Computed values

## FeCo6Al5 (Cmmm)
DFT (r2SCAN) results
largest atomic moment: 3.03 μB
magnetisation: 0.00 T
size of the spin polarisation at Fermi level: 0.00 %
lead of parallel spins over the best other order: -13 meV per magnetic atom

## MgMn2Sb2 (P-3m1)
DFT (r2SCAN) results
volume: 24.1 Å³ per atom

## SrNb6O16 (Amm2)
r2SCANh results
net magnetic moment: 0.00 μB per atom

## rhombohedral Bi2Te3 (R-3m)
r2SCAN+rVV10 with the gap of HSE06, with independent particles results
highest principal long-wave refractive index: 5.05
energy of the single oscillator that stands for its dispersion: 2.2 eV

## PbCuAsS3 (Pmn2_1)
hybrid DFT (HSE06) results
highest vibration at Γ, without the longitudinal shift, in HSE06: 385 cm⁻¹
scattering efficiency of the strongest Raman line between 150 and 450 cm⁻¹ in HSE06: 1460.5 10⁻⁹ per cm and steradian
scattering efficiency of all the Raman lines between 150 and 450 cm⁻¹, longitudinal ones aside, in HSE06: 4876.2 10⁻⁹ per cm and steradian
share of the strongest Raman line between 150 and 450 cm⁻¹ in the spectrum's area, in HSE06: 17 %
strongest Raman line between 150 and 450 cm⁻¹ in HSE06: 377 cm⁻¹

## BiAl2S4 (P4/nnc)
HSE06 with spin-orbit coupling where it matters, at 300 K results
density-of-states mass of the holes in HSE06: 2.43 mₑ

## ordered Mg0.125Zn0.875O (Cm)
Boltzmann equation in r2SCAN results
ratio of the best direction's lattice thermal conductivity to the worst's at 300 K by the Boltzmann equation in r2SCAN: 1.09
lattice thermal conductivity in its worst direction at 300 K by the Boltzmann equation in r2SCAN: 26.10 W/(m K)
mean width of the phonons, as a share of their frequency, at 300 K by the Boltzmann equation in r2SCAN: 0.91 %
mean lattice thermal conductivity in r2SCAN at 300 K: 27.3 W/(m K)

## BiZr2O2 (I4/mmm), (105)-oriented surface
DFT (r2SCAN) results
work function: 4.12 eV